With r²SCAN, we obtain for tetragonal Fe2CoZn (P4/mmm, No. 123) an ε_1 at 633 nm of -11 and an imaginary relative permittivity (2nk) at 633 nm of 22.
Calculations on tetragonal MnCrNbO6 (P4_2nm, No. 102) with r2SCAN+U yield a maximum spin moment within an atomic sphere of 2.63 Bohr magnetons and an energy change from the most favourable altermagnetic order to the most favourable competing order of -5.7 meV per magnetic atom.
With r²SCAN, we obtain for hexagonal Y3Pt2Sn3 (P-62m, No. 189) a formation energy of -1.03 eV per atom.
Calculations on Sr2Rh3Ge5 (Ibam) with r²SCAN yield an ε_2 at 0.5 eV excluding the intraband (Drude) term of 91, an ε_2 at 0.75 eV excluding the intraband (Drude) term of 43, an ε_2 at 1 eV excluding the intraband (Drude) term of 28, an ε_2 at 1.25 eV excluding the intraband (Drude) term of 23, an ε_2 at 1.5 eV excluding the intraband (Drude) term of 21 and an ε_2 at 2 eV excluding the intraband (Drude) term of 16.
With r²SCAN, we obtain for tetragonal K2CuHgF6 (I4/m, No. 87) a cell volume per atom of 15.4 A^3/atom.
With r2SCAN+rVV10, we obtain for monoclinic Cs2Ce2ZrSe6 (C2/m, No. 12) a computed band gap of 0.60 eV.
Calculations on Rb2HgBe2Br6 (P-1) with r2SCAN+rVV10 yield an average Bader volume per Rb atom of 29.0 Å^3, an average Bader volume per Hg atom of 43.2 Å^3, an average Bader volume per Be atom of 2.1 Å^3 and an average Bader volume per Br atom of 39.9 Å^3.
With r²SCAN, we obtain for tetragonal Ti2IrPdCu2In2 (P-4m2, No. 115) a density of states at the Fermi level with spin-orbit coupling of 0.56 per eV per atom.
With HSE, we obtain for MgMnV(PO4)2F2 (P1) a maximum magnitude of the atomic-sphere moment μ(Mn) of 4.12 Bohr magnetons and a maximum magnitude of the atomic-sphere moment μ(V) of 0.78 Bohr magnetons.
Calculations on Ba2SrGa2Sn2 (Immm) with r²SCAN yield a magnitude of C_Q(Sr) of 4.50 MHz, a frequency of the uppermost Sr NQR line of 0.709 MHz, a gallium electric field gradient (V_zz) of -4.88 ×10²¹ V/m², an asymmetry parameter of the electric field gradient at Ga of 0.28, a magnitude of C_Q(Ga) of 20.2 MHz and a frequency of the uppermost Ga NQR line of 10.2 MHz.
With r²SCAN, we obtain for monoclinic Ag2Zn3Al3 (C2/m, No. 12) a worst-axis ρ_0λ of 22.3 ×10⁻¹⁶ Ω m².
Calculations on rhombohedral ScPd2In2 (R-3m, No. 166) with r²SCAN yield a hyperbolic window width of 0.00 eV and an average imaginary part of the interband relative permittivity (800–2500 nm) of 33.